Simulation summary

Crystal	System	Theory	Result
aqueous [Ce(OH)(H2O)7]²⁺	dodecahedral, doublet	ωB97M-V/SMD//B3LYP-D4 with no outer waters	Ce partial atomic charge (IAO) 1.40 e; IAO group charge averaged over the water ligands 0.15 e; q_IAO(OH ligand) -0.45 e; IAO charge on the most positive H 0.428 e; spin population on Ce 1.01
[Ce(NH3)(OH)(H2O)7]³⁺ in aqueous solution	capped square antiprismatic, singlet	ωB97M-V/SMD//B3LYP-D4 with no outer waters	Ce partial atomic charge (IAO) 1.43 e; intrinsic atomic orbital charge on the ammonia ligand 0.29 e; q_IAO(OH ligand) -0.15 e; IAO group charge averaged over the water ligands 0.20 e; IAO charge on the most positive H 0.436 e
[Ce(C2H3O2)2(H2O)6]+ in aqueous media	capped square antiprismatic, doublet, ligand bound by 3 carboxyl O; ligand, in any protonation state: acetate	ωB97M-V/SMD//B3LYP-D4 with no outer waters	Ce partial atomic charge (IAO) 1.43 e; mean intrinsic atomic orbital charge per acetate ligand -0.62 e; IAO group charge averaged over the water ligands 0.13 e; IAO charge on the most positive H 0.427 e; spin population on Ce 1.01
aqueous [Ce(NO3)(OH)(H2O)6]⁺	distorted tricapped trigonal prismatic, doublet, ligand bound by 2 O; ligand, in any protonation state: nitrate	ωB97M-V/SMD//B3LYP-D4 with no outer waters	Ce partial atomic charge (IAO) 1.39 e; partial charge of the coordinated NO3 group in the intrinsic atomic orbital basis -0.76 e; IAO group charge averaged over the water ligands 0.15 e; q_IAO(OH ligand) -0.51 e; IAO charge on the most positive H 0.427 e; spin population on Ce 1.01